thermal atomic layer deposition of Ni on Ni(111) using Ni(tmeda)Cl2 followed by H2, doses: 10 Pa for 2 s then 100 Pa for 10 s, with 5 s purges, tmeda: tetramethylethylenediamine by a mean-field microkinetic model on RPBE//rev-vdW-DF2 (worse than guessing on published processes) (remark: this model missed its lab check; the model has no sink for the precursor's carbon, so any that stays limits growth; the precursor may be bound too weakly, as this method favours another spin; self-limited growth, with solid C favoured) => net Ni growth per cycle (300 °C) 0.29 atoms/nm²